First-principles data

Compound	Symmetry	Case	Method	Remark	Result
bare Ta(110)	-	HfCl4 adsorbed, 1.23 nm² cell	transition-state theory on r²SCAN+rVV10	-	kB T² d ln k_des/dT for molecular desorption at 250 °C 3.16 eV; log10(A_des / s⁻¹) for molecular desorption at 250 °C 17.4; log10 of the molecular desorption rate constant in s⁻¹ at 150 °C -20.3; log10 of the molecular desorption rate constant in s⁻¹ at 250 °C -13.1; log10 of the molecular desorption rate constant in s⁻¹ at 350 °C -8.2; log10 of the molecular desorption rate constant in s⁻¹ at 450 °C -4.7
cluster of 2 copper atoms on the (101) face of α-cristobalite SiO2 bearing 4.9 silicon-hydrogen bonds per square nanometer	-	unreacted with the surface	PBEsol	the same calculation in r2SCAN+rVV10 missed its lab check	energy of the heaped or upright form less the flat-lying form 0.46 eV
F⁺ elimination from IF5⁺ in vacuum to yield IF4	-	-	ωB97M-V//ωB97X-D3(BJ)	not checked against measurements	dissociation energy at 0 K 8.57 eV
gas-phase reaction TaCl4I → TaCl3I + Cl	-	-	ωB97M-V//PBE0-D3(BJ)	-	bond dissociation energy at 298 K (as an enthalpy) 335.5 kJ/mol; reaction Gibbs free energy at 298 K and 1 bar 291 kJ/mol; reaction Gibbs free energy at 500 K and 1 bar 261 kJ/mol; reaction Gibbs free energy at 700 K and 1 bar 231 kJ/mol
an isolated pair of neutral Ca and Xe atoms	-	lowest electronic state found, spin-unrestricted	scalar-relativistic r²SCAN	-	⟨S**2⟩ at r = 0.6 Å 0.00; ⟨S**2⟩ at r = 0.7 Å 0.00; ⟨S**2⟩ at r = 0.8 Å 0.00; ⟨S**2⟩ at r = 0.9 Å 0.00; ⟨S**2⟩ at r = 1 Å 0.00; ⟨S**2⟩ at r = 1.1 Å 6.01
hydroxylated In2O3 (bixbyite) (111), 3.4 bridging OH/nm^2	-	reaction O-H* + O-ZnEt* → (O)2Zn* + C2H6 (later ligand exchange; following O-H* + ZnEt2 → O-ZnEt* + C2H6; the grafted Zn is bonded to one O and one OH of the surface), 1.78 nm² cell	r²SCAN+rVV10	not checked against measurements; may be largely strain	ΔE to the non-interacting products (reaction energy) 1.31 eV; ΔE_rxn (adsorbed products, before desorption) 0.98 eV; desorption energy of the gas-phase product 0.33 eV
clean Pt(111)	-	HfCl4 adsorbed on a full inhibitor layer of ethanol (bound by EtOH → C2H5O* + ½ H2; 4.2 per nm²), less one molecule per cell,, 1.67 nm² cell	transition-state theory on rev-vdW-DF2//r²SCAN+rVV10	not checked against measurements; with estimated vibrations	kB T² d ln k_des/dT for molecular desorption at 250 °C 1.37 eV; log10 of the molecular desorption rate constant in s⁻¹ at 150 °C 0.8; log10 of the molecular desorption rate constant in s⁻¹ at 250 °C 4.0; log10 of the molecular desorption rate constant in s⁻¹ at 350 °C 6.1
InGaZnO4 with an amorphous structure	-	O atom (bonded to 1 In and 3 Zn; to 2 In and 1 Zn without the defect; 3.42 Å from the defect) at interstitial H (charge -1; as a hydroxyl; nearest metals Ga at 2.5 Å, Zn at 2.7 Å, In at 3.0 Å, In at 3.2 Å and Zn at 3.6 Å)	r2SCAN	such values missed their lab check; a learned potential made the glass; metals trap two of the electrons, and in HSE06 such forms are almost never as stable as charge +1; includes a lasting rearrangement of the glass	C_Q(¹⁷O) -1.87 MHz; ηQ 0.72
the Σ5 (210)[001] symmetric tilt grain boundary in bcc Fe	-	-	PBEsol	the same calculation in r2SCAN missed its lab check; the boundary has opposed moments	grain boundary energy 1.922 J/m^2
wurtzite GaN	P63mc	F on N's site next to a vacancy of Ga, charge -1, atom: Ga with 3 N at 1.89 to 1.91 Å and 1 F at 2.06 Å, 2.1 Å from the defect	r2SCAN	-	ground-state Bader charge of Ga 1.65 e; change in Ga Bader charge relative to the perfect crystal 0.04 e
reaction Al(hfac)(CH3)* → Al(CH3)* + hfac* on Rh(211)	-	hfac: hexafluoroacetylacetonate	RPBE//rev-vdW-DF2	this method puts whole depositions too far uphill	energy change of the surface reaction, each species adsorbed on its own 0.79 eV
ruthenium	P63/mmc, no. 194	substitutional-interstitial Al-H pair (Al on the Ru site), 96-site supercell, 4.28 Å apart, sharing 1 host neighbour, H beside 6 Ru	r2SCAN	-	d_min(H-Ru) 1.92 angstrom
clean C54-TiSi2(001)	-	Ta atom (in Cl4Ta; bonded to 4 Cl, and to 2 Si and 2 Ti of the surface) of reacted TaCl5 (split into Cl4Ta (on Si and Ti) and Cl (on Ti)), coverage 0.64 per nm²	r²SCAN ΔSCF on r²SCAN+rVV10 geometries	not checked against measurements; the thin slab distorts; the surface is metastable, as it has a lower form; other products may be lower; less sure for a transition metal in a compound	XPS chemical shift of Ta 4f7/2 vs. Ta bonded to 5 Cl in TaCl5(g) (adsorbate-free surface work function added) -6.50 eV; initial-state Ta 4f7/2 binding energy shift (vs. Ta bound to 5 Cl in gaseous TaCl5, work function of the adsorbate-free surface added) -3.31 eV; screening contribution ΔE_scr to the Ta 4f7/2 XPS shift from Ta with 5 Cl nearest neighbours in TaCl5 vapour, after adding the surface's pre-adsorption work function -3.19 eV
boron nitride	F-43m, no. 216	in shear on (111) along [-1-12], other stresses relaxed	PBEsol	-	true shear stress τ at γ = 1.4% 4.88 GPa; true shear stress τ at γ = 3.5% 12.5 GPa; true shear stress τ at γ = 7% 25.7 GPa; true shear stress τ at γ = 10.5% 39.5 GPa; true shear stress τ at γ = 14% 53.4 GPa; true shear stress τ at γ = 17.5% 67.0 GPa
Si3H8* → SiH3SiH2* + SiH3* on Si-terminated PtSi(011) (b < a < c)	-	-	rev-vdW-DF2	this method missed its lab check	activation energy from the adsorbed reactant 0.59 eV; saddle-point energy with respect to the gaseous reactant 0.11 eV
interstitial H at the coincidence interface of Al3Sc(111) with two sheets of graphene	-	one solute atom per 0.87 nm², matched at 3:16 surface cells, rotated by 30°, graphene strained by 1.8% and 1.8%	rev-vdW-DF2	not checked against measurements; an idealized interface, with no sites tried inside the graphene	ΔE_seg for the preferred segregation site, vs an interstitial site in bulk Al3Sc (<0 = bound) -1.11 eV
gaseous TaCl5(PMe3)	-	name: pentachloro(trimethylphosphine)tantalum	binary-encounter-Bethe (BEB) theory on Hartree-Fock orbitals with an ωB97M-V threshold	not checked against measurements; Hartree-Fock's electronic state may differ from DFT's	total electron-impact ionization cross section at 70 eV 30.2 Å²; total electron-impact ionization cross section at 100 eV 29.2 Å²; total electron-impact ionization cross section at 200 eV 22.8 Å²; total electron-impact ionization cross section at 500 eV 13.2 Å²; total electron-impact ionization cross section at 1000 eV 7.94 Å²
pair of neutral F and Bi atoms in vacuum	-	lowest electronic state found, relative to the separate atoms	scalar-relativistic LDA	not checked against measurements	pair interaction energy at an interatomic distance of 0.25 Å 7241.7 eV; pair interaction energy at an interatomic distance of 0.3 Å 4670.3 eV; pair interaction energy at an interatomic distance of 0.35 Å 3157.2 eV; pair interaction energy at an interatomic distance of 0.4 Å 2218.2 eV; pair interaction energy at an interatomic distance of 0.45 Å 1598.7 eV; pair interaction energy at an interatomic distance of 0.5 Å 1170.7 eV
H_i in a-Ga2O3	-	180-atom sample no. 6, Fermi level at the conduction band minimum, against ½H2	HISS	a learned potential made the glass; not checked against measurements	defect formation energy at the lowest-energy site, q = +1 -0.26 eV; E_form at the most stable site (q = -1, hydride only for q = -1) -0.16 eV
gas-phase dissociative electron attachment e⁻ + SnMe2Br → SnMe2 + Br⁻	-	-	CCSD(T)//ωB97X-D3(BJ)	not checked against measurements	thermodynamic energy threshold E_thr at 0 K -0.88 eV
aqueous conversion of [Zn(C2H2N3)(H2O)5]⁺ (octahedral, singlet, ligand bound by 1 ring N) to [Zn(C2H2N3)(H2O)4]⁺ (trigonal bipyramidal, singlet, ligand bound by 1 ring N)	-	balanced by liquid water; ligand, in any protonation state: 1,2,4-triazole	ωB97M-V/SMD//B3LYP-D4 with 12 explicit outer waters and a learned potential's vibrations	not checked against measurements; unsure by about 10 kJ/mol	standard-state Gibbs free energy change (25 °C) 5.0 kJ/mol
reaction of adsorbed cyclo[CH(O)CHCHCHCHCH] with adsorbed O to adsorbed cyclo[CCHCH(O)CHCHCH] and OH on Ir(111)	-	-	r²SCAN+rVV10//rev-vdW-DF2	the same calculation in rev-vdW-DF2 missed its lab check	E_act vs. separately adsorbed reactants 1.83 eV
gaseous Al(OH)3	-	name: trihydroxoaluminium	ωB97M-V//ωB97X-D3(BJ)	-	O 2p AO contribution to the ionized MO (vertical ionization) 98 %; root-mean-square (RMS) radius of the orbital from which the electron is removed in vertical ionization 1.8 angstrom
clean W(110)	-	reaction MoCl5 → MoCl4* + Cl* at a full inhibitor layer of trimethoxy(phenyl)silane (bound by SiPh(OMe)3 → SiC9H13O3* + ½ H2; 1.3 per nm²), less one molecule per cell,, 1.48 nm² cell, gas at 10 Pa	transition-state theory on r²SCAN+rVV10	not checked against measurements; an unconfirmed saddle; other bonds change too; the product can fall back, so it assumes a further step that takes 1 s; with estimated vibrations	log10 of the net rate per site in s⁻¹ at 250 °C, for this reaction in the absence of competing ones 0.2; log10 of the net rate per site in s⁻¹ at 400 °C, for this reaction in the absence of competing ones 0.4; log10 of the net rate per site in s⁻¹ at 550 °C, for this reaction in the absence of competing ones 0.5